Computed values

crystal; system; functional; remark; screening contribution to the Si 2p core-level shift, referenced to the average inside the Si0.75Ge0.25 without the defect [eV]
HfO2/SiO2 on Si0.75Ge0.25(001) pseudomorphically strained to Si; "Si atom (bonded to 3 Si at 2.35 to 2.41 Å; 2.2 Å from the defect's centre; 7.3 Å into the Si0.75Ge0.25 from the Si0.75Ge0.25/SiO2 interface at the channel's lower face) at a Si vacancy (charge -1; spin moment 1 μB; 7.3 Å into the Si0.75Ge0.25 from the Si0.75Ge0.25/SiO2 interface at the channel's upper face) in a stack"; PBEsol ΔSCF on HSE06 geometries; "atoms' shifts narrowly missed their lab check; one small model of the interface; the alloy is an ordered stand-in; includes a move of the unpaired electrons, which photoemission may not show; the frozen core made Si's shifts 12% too large in test molecules"; -0.48